| compound | system | method | remark | result |
|---|---|---|---|---|
| bare Cu(111) | surface Cu atom (bonded to 9 Cu, and to Ga of the adsorbate; level with the adsorbate-free surface's top heavy atom; one of 3 alike) beside intact adsorbed GaEt3, coverage 1.14 per nm² | r2SCAN ΔSCF on r2SCAN+rVV10 geometries | its lab check passed, but had no case like this | copper 2p3/2 electron binding energy below the Fermi level after calibration against a single experimental peak 932.64 eV; ΔBE(Cu 2p3/2) vs. the substrate peak -0.16 eV; initial-state contribution to the Cu 2p3/2 core-level shift relative to the substrate peak -0.22 eV; ΔBE_final(Cu 2p3/2) vs. substrate peak 0.06 eV |
| bare Cu$_2$O(111) surface | surface Cu atom (bonded to O, and to Cl of the adsorbate; 0.7 Å below the adsorbate-free surface's top heavy atom; one of 3 alike) beside the adsorbed product of the step HfCl4 → HfCl3* + Cl*, adsorbed at an areal density of 0.81/nm² | PBEsol ΔSCF on r2SCAN+rVV10 geometries | its lab check passed, but had no case like this; another termination may be more stable; the surface is metastable, as it has a lower form; its calibration, in a metal, may not carry over; the product may have lower forms; less sure, as electrons probably drifted into a level that the hole pulls down; less sure for a transition metal in a compound | copper 2p3/2 ionisation energy referred to the adsorbate-free surface's vacuum level after calibration against a single measured line 937.33 eV |